PBEsol run on Bi2GeO5 (space group Cmc21), +1.5% biaxial strain in the (001) plane finished: energy relative to the unstrained cell = 3.359 meV/atom, mean in-plane stress, positive in tension = 2.604 GPa
PBEsol run on Ge5Si5Sn4 (space group R3m), +1% biaxial strain in the (0001) plane finished: energy relative to the unstrained cell = 2.108 meV/atom, mean in-plane stress, positive in tension = 1.404 GPa
r2SCAN run on YSc2Al2N5 (space group R3m), -2% biaxial strain in the (0001) plane finished: energy relative to the unstrained cell = 14.71 meV/atom, mean in-plane stress, positive in tension = -10.97 GPa
r2SCAN+D3(BJ) run on C18H16N2O4 (space group P-1), -2% biaxial strain in the (100) plane finished: energy relative to the unstrained cell = 0.397 meV/atom, mean in-plane stress, positive in tension = -0.388 GPa
r2SCAN+D3(BJ) run on C3S2 (space group Cmce), +4.5% shear strain between [100] and [010] finished: energy relative to the unstrained cell = 0.400 meV/atom, shear stress = 0.137 GPa
r2SCAN+rVV10 run on As2GeTe4 (space group R-3m), +0.5% biaxial strain in the (0001) plane finished: energy relative to the unstrained cell = 0.402 meV/atom, mean in-plane stress, positive in tension = 0.477 GPa
PBEsol run on Ba3O24Sr5Ti8 (space group P4/mmm), +1.5% biaxial strain in the (110) plane finished: energy relative to the unstrained cell = 5.685 meV/atom, mean in-plane stress, positive in tension = 5.222 GPa
LDA run on ordered In0.5Ga0.5Sb (space group P4/mmm), +1% uniaxial strain along [110] (remark: doubtful: the k-mesh, or the interpolation on it, may be too coarse) finished: energy relative to the unstrained cell = 0.922 meV/atom, uniaxial stress, positive in tension = 1.056 GPa
LDA run on Co4Ga (space group I4/m), -3.6% biaxial strain in the (001) plane, other dimensions held finished: energy relative to the unstrained cell = 47.86 meV/atom, mean in-plane stress, positive in tension = -22.51 GPa
PET-OMAD-S (machine-learned potential) run on MgN5Zr4 (space group Immm), +3% biaxial strain in the (001) plane, other dimensions held finished: energy relative to the unstrained cell = 33.54 meV/atom, mean in-plane stress, positive in tension = 14.61 GPa
GFN1-xTB (tight binding) run on CGe (space group P63/mmc), -1.2% uniaxial strain along [0001] (remark: doubtful: it relaxed to a cell whose proportions differ from the given one's by over 8%) finished: energy relative to the unstrained cell = 0.094 meV/atom, uniaxial stress, positive in tension = -0.124 GPa
MACE-MPA-0 (machine-learned potential) run on Cd3MnS3Se (space group Amm2), +1% biaxial strain in the (001) plane finished: energy relative to the unstrained cell = 0.609 meV/atom, mean in-plane stress, positive in tension = 0.371 GPa
SCAN run on AlCo2Ni (space group Fm-3m), -0.8% uniaxial strain along [111] (remark: doubtful) finished: energy relative to the unstrained cell = 1.084 meV/atom, uniaxial stress, positive in tension = -3.224 GPa
PET-OMat-S+D3(BJ) (machine-learned potential) run on monoclinic FOSc (space group P21/c), -1% biaxial strain in the (001) plane finished: energy relative to the unstrained cell = 2.166 meV/atom, mean in-plane stress, positive in tension = -3.038 GPa
TPSS run on delafossite CuO2Sc (space group R-3m), +3% biaxial strain in the (0001) plane finished: energy relative to the unstrained cell = 14.54 meV/atom, mean in-plane stress, positive in tension = 6.081 GPa
PBEsol run on Rb2S4SeTe (space group P1), -1.2% uniaxial strain along [001] finished: energy relative to the unstrained cell = 0.193 meV/atom, uniaxial stress, positive in tension = -0.173 GPa
MACE-MPA-0 (machine-learned potential) run on CoFe6Mn3Ni6 (space group I4mm), +3% uniaxial strain along [001] finished: energy relative to the unstrained cell = 4.569 meV/atom, uniaxial stress, positive in tension = 4.360 GPa
PBEsol run on La2Hf2O5Se2 (space group I4/mmm), +1.5% biaxial strain in the (001) plane, other dimensions held (remark: doubtful: two programs disagree under PBEsol) finished: energy relative to the unstrained cell = 7.141 meV/atom
r2SCAN+rVV10 run on CoNiSi2Ti2 (space group R3m), +3% biaxial strain in the (0001) plane, other dimensions held finished: energy relative to the unstrained cell = 27.04 meV/atom, mean in-plane stress, positive in tension = 9.343 GPa
LDA run on phi-AgIn2 (space group I4/mcm), +0.75% uniaxial strain along [001] (remark: doubtful: the k-mesh, or the interpolation on it, may be too coarse) finished: energy relative to the unstrained cell = 0.060 meV/atom, uniaxial stress, positive in tension = 0.446 GPa
SevenNet-0 (machine-learned potential) run on Co2NiW (space group P4/mmm), +2.4% uniaxial strain along [001] finished: energy relative to the unstrained cell = 3.423 meV/atom, uniaxial stress, positive in tension = 3.908 GPa
LDA run on FMg6NSi2 (space group Fm-3m), +1.6% biaxial strain in the (111) plane finished: energy relative to the unstrained cell = 3.562 meV/atom, mean in-plane stress, positive in tension = 2.414 GPa
TPSS run on AsSe3Tl3 (space group R3m), +2.25% uniaxial strain along [1-100], other dimensions held finished: energy relative to the unstrained cell = 0.992 meV/atom, uniaxial stress, positive in tension = 0.503 GPa
LDA run on hexagonal La2O2S (space group P-3m1), -2% uniaxial strain along [1-100] finished: energy relative to the unstrained cell = 3.197 meV/atom, uniaxial stress, positive in tension = -2.665 GPa